{"formula": "hydroxylated (-111) surface of monoclinic ZrO2 with 4.5 bridging OH groups per nm²", "case": "surface O atom (bonded to Zr, and to Zr of the adsorbate; 0.6 Å above the adsorbate-free surface's top heavy atom) beside the adsorbed product of the step (O)2Zr(NMe2)2* + H2O → (O)2Zr(NMe2)(OH)* + HNMe2 (earlier: Zr(NMe2)4 binds at O-H and loses NMe2 as HNMe2, then the grafted group loses NMe2 as HNMe2 to another O-H), adsorbed at an areal density of 0.75/nm²", "xc": "r2SCAN on r2SCAN+rVV10 geometries", "remark": "the product may have lower forms", "atoms-in-molecules (AIM) charge on O in the ground state [e]": -1.22, "Bader charge of O with the core hole (hole charge included) [e]": -0.74}
{"formula": "β-Si3N4(0001) surface with 6.0 NH2 and 6.0 NH groups per nm²", "case": "O atom (in a molecule with no bond to the surface; bonded to H and C; donating an H bond to N) of intact adsorbed HCOOH, adsorbed at an areal density of 0.67/nm²", "xc": "r2SCAN on r2SCAN+rVV10 geometries", "atoms-in-molecules (AIM) charge on O in the ground state [e]": -1.25, "Bader charge of O with the core hole (hole charge included) [e]": -0.71, "adsorbate Bader electron gain in the core-hole state (overstates charge transfer)": 0.17}
{"formula": "TiN(111), with a full layer of O in the places of the next N, and H on one O in three", "case": "surface O atom (bonded to H and 3 Ti; donating an H bond to N; level with the adsorbate-free surface's top heavy atom) beside reacted N2O (split into N2 (with no bond to the surface) and O (on Ti)), coverage 1.08 per nm²", "xc": "r2SCAN on r2SCAN+rVV10 geometries", "remark": "an idealized termination; other products may be lower", "atoms-in-molecules (AIM) charge on O in the ground state [e]": -1.38, "Bader charge of O with the core hole (hole charge included) [e]": -0.88}
{"formula": "surface of dried amorphous SiO2, with exposed Si atoms under strain and 1.4 free OH per square nanometre", "case": "O atom (bonded to C, and to Si of the surface) of intact adsorbed acetic acid, adsorbed at an areal density of 0.69/nm²", "xc": "r2SCAN on r2SCAN+rVV10 geometries", "remark": "one small patch, and a learned potential made the glass; the surface is metastable, as it has a lower form; at best metastable, as a reacted form is lower", "atoms-in-molecules (AIM) charge on O in the ground state [e]": -1.32, "Bader charge of O with the core hole (hole charge included) [e]": -0.76, "adsorbate Bader electron gain in the core-hole state (overstates charge transfer)": 0.14}
{"formula": "hydroxylated monoclinic HfO2(-111) surface (2.3 terminal OH/nm², 2.3 bridging OH/nm²)", "case": "surface O atom (bonded to H and Hf, and to Al of the adsorbate; accepting an H bond from O; level with the adsorbate-free surface's top heavy atom) beside intact adsorbed AlMe3, adsorbed at an areal density of 0.76/nm²", "xc": "r2SCAN on r2SCAN+rVV10 geometries", "atoms-in-molecules (AIM) charge on O in the ground state [e]": -1.40, "Bader charge of O with the core hole (hole charge included) [e]": -0.84}
{"formula": "cassiterite (SnO2)", "case": "gold atom occupying a tin lattice site, net charge +1 e", "xc": "r²SCAN", "O Bader charge (mean of 6 atoms, 2.0 Å from defect centre) [e]": -1.06, "Sn Bader charge (mean of 2 atoms, 3.2 Å from defect centre) [e]": 2.58, "O Bader charge (mean of 4 atoms, 3.6 Å from defect centre) [e]": -1.28, "Sn Bader charge (mean of 3 atoms, 3.7 Å from defect centre) [e]": 2.58, "O Bader charge (mean of 2 atoms, 4.6 Å from defect centre) [e]": -1.27}
{"formula": "α-Al2O3", "sg": "R-3c, No. 167", "case": "nickel interstitial, charge 0, atom: O with 1 Ni at 1.84 Å and 3 Al at 1.84 to 1.91 Å, 1.8 Å from the defect", "xc": "r²SCAN", "QTAIM atomic charge of O in the ground state [e]": -1.55, "defect-induced change in the Bader charge on oxygen [e]": 0.13}
{"formula": "GaN(10-10), with one NH2 on each top Ga and one H on each top N", "case": "O atom (in ClMoO2; bonded to Mo; accepting an H bond from N) of the adsorbed product of the step N-H* + MoO2Cl2 → N-MoO2Cl* + HCl, coverage 1.01 per nm²", "xc": "r2SCAN on r2SCAN+rVV10 geometries", "remark": "the product may have lower forms", "atoms-in-molecules (AIM) charge on O in the ground state [e]": -0.94, "Bader charge of O with the core hole (hole charge included) [e]": -0.62, "adsorbate Bader electron gain in the core-hole state (overstates charge transfer)": 0.39}
{"formula": "Si(100)-(2×1), with one OH and one H on each dimer, and every OH on the same side of the row", "case": "surface O atom (bonded to H and Si, and to Al of the adsorbate; donating an H bond to O; level with the adsorbate-free surface's top heavy atom) beside intact adsorbed AlMe2(OiPr), coverage 0.85 per nm²", "xc": "r2SCAN on r2SCAN+rVV10 geometries", "atoms-in-molecules (AIM) charge on O in the ground state [e]": -1.56, "Bader charge of O with the core hole (hole charge included) [e]": -0.96}
{"formula": "am-InGaZnO4 with a surface OH concentration of 6.9 per nm²", "case": "O atom (in C2H7InNO; bonded to H and In; accepting an H bond from O, donating an H bond to O) of the adsorbed product of the step O-In(NMe2)2* + H2O → O-In(NMe2)(OH)* + HNMe2 (earlier: In(NMe2)3 monomer binds at O-H and loses NMe2 as HNMe2), adsorbed at an areal density of 0.86/nm²", "xc": "r2SCAN on r2SCAN+rVV10 geometries", "remark": "one small patch, and a learned potential made the glass; the surface is metastable, as it has a lower form; the product may have lower forms", "atoms-in-molecules (AIM) charge on O in the ground state [e]": -1.26, "Bader charge of O with the core hole (hole charge included) [e]": -0.78, "adsorbate Bader electron gain in the core-hole state (overstates charge transfer)": 0.28}
{"formula": "gaseous trimethoxy(propyl)silane (Si(nPr)(OMe)3)", "case": "O atom (bonded to C and Si; one of 3 alike), isolated-molecule calculation", "xc": "r2SCAN on r2SCAN+rVV10 geometries", "atoms-in-molecules (AIM) charge on O in the ground state [e]": -1.39, "Bader charge of O with the core hole (hole charge included) [e]": -0.77, "CLS_max − CLS_min for O 1s over like atoms (initial state) [eV]": 0.09}
{"formula": "orthorhombic-phase Hf0.5Zr0.5O2 with TiN(111) top and bottom electrodes and 5.6 O atoms added per nm²", "case": "O atom (bonded to 3 Ti at 2.21 to 2.28 Å and 2 Zr at 2.23 to 2.24 Å; 2.5 Å from the defect's centre; 1.4 Å outside the electrode's outer plane that the polarization points away from) at an O vacancy (3.8 Å into the orthorhombic Hf0.5Zr0.5O2 from the electrode's outer plane that the polarization points away from) in a stack", "xc": "r²SCAN", "remark": "one small model of the interface; the oxide has a head-to-head domain wall", "oxygen net charge from Bader partitioning of the ground-state density [e]": -1.43}